Calculated properties

## low-density amorphous InGaZnO4 (5.53 g/cm³), O atom (bonded to 1 In, 1 Ga and 1 Zn; 2.44 Å from the defect) at an O vacancy holding one H (charge -1; as H on metal; the missing O was bonded to 1 In and 2 Ga; nearest metals Ga at 1.6 Å, In at 2.3 Å, Ga at 2.6 Å, Zn at 3.5 Å and Ga at 3.5 Å)
DFT (r2SCAN) results
remark: such values missed their lab check; a learned potential made the glass; metals trap two of the electrons, and in HSE06 such forms are almost never as stable as charge +1; includes a lasting rearrangement of the glass
¹⁷O quadrupolar coupling constant C_Q: 5.18 MHz
quadrupolar asymmetry: 0.74